Simulation summary

Cd₂Hg₂SeTe₃ (space group #1) by r²SCAN -> energy difference ΔE with respect to the Amm2 ordered configuration 3.391 meV/atom
lead tin telluride PbSnTe₂ (space group #2), P1̄ configuration by rev-vdW-DF2 -> energy difference ΔE with respect to the Amm2 ordered configuration 1.294 meV/atom
HfSi₃C₄ (space group #38), Pm configuration by PET-OMat-S (machine-learned potential) -> energy difference ΔE with respect to the Amm2 ordered configuration 0.000 meV/atom
scandium indium gallium nitride Sc₂InGaN₄ (space group #44) by GGA-PBEsol -> energy difference ΔE with respect to the Amm2 ordered configuration -14.37 meV/atom
B₂PN (space group #35), ordering with Pmm2 symmetry, 67% of pairs unlike by PET-OMAD-S (machine-learned potential) (remark: doubtful: it includes the strain energy of another functional's geometry) -> energy difference ΔE with respect to the Amm2 ordered configuration 1.724 meV/atom
Cd₃HgSeS₃ (space group #44) by HSE -> energy difference ΔE with respect to the Amm2 ordered configuration 4.505 meV/atom
calcium magnesium zinc selenide CaMgZn₂Se₄ (space group #44) by GGA-PBEsol -> energy difference ΔE with respect to the Amm2 ordered configuration 4.610 meV/atom
CdHg₃S₂TeSe (space group #44), ordering with Imm2 symmetry, 100% of pairs unlike by sX-LDA (remark: doubtful: it includes the strain energy of another functional's geometry) -> energy difference ΔE with respect to the Amm2 ordered configuration -7.692 meV/atom
barium strontium zirconium oxide BaSrZr₂O₆ (space group #123) by revTPSS (remark: doubtful: it includes the strain energy of another functional's geometry) -> energy difference ΔE with respect to the Amm2 ordered configuration 1.190 meV/atom
RhNiCu2Al4 (space group Immm) by optPBE-vdW (remark: doubtful: it includes the strain energy of another functional's geometry) -> energy difference ΔE with respect to the Amm2 ordered configuration 4.165 meV/atom
ordered Ta₁.₅Nb₀.₅Ru (space group #1) by r2SCAN+SOC (remark: doubtful: it includes the strain energy of another functional's geometry) -> energy difference ΔE with respect to the Amm2 ordered configuration -1.020 meV/atom
intermetallic Sr₃Pd₃Ga₂Sn (space group #8) by HSE (remark: doubtful: it includes the strain energy of another functional's geometry) -> energy difference ΔE with respect to the Amm2 ordered configuration -7.892 meV/atom
GaAlB₂As₄ (space group #1) by TPSSh (remark: doubtful: it includes the strain energy of another functional's geometry) -> energy difference ΔE with respect to the Amm2 ordered configuration 17.88 meV/atom
GaAl₃P₂As₂ (space group #35) by GGA-PBEsol -> energy difference ΔE with respect to the Amm2 ordered configuration 0.389 meV/atom
intermetallic Mg₂ZnAl (space group #11), ordering with P21/m symmetry, 0% of pairs unlike by LDA (remark: doubtful: it includes the strain energy of another functional's geometry) -> energy difference ΔE with respect to the Amm2 ordered configuration 6.326 meV/atom
CdPb₃SSe₃ (space group #38), Pm configuration by HSE (remark: doubtful: it includes the strain energy of another functional's geometry) -> energy difference ΔE with respect to the Amm2 ordered configuration -4.832 meV/atom